DFT results

MACE-MPA-0 (machine-learned potential) run on Cu₂NiSn (space group #6), +1% uniaxial strain along [100] finished: E_strained − E_unstrained = 0.471 meV per atom, uniaxial stress σ (positive in tension) = 1.080 GPa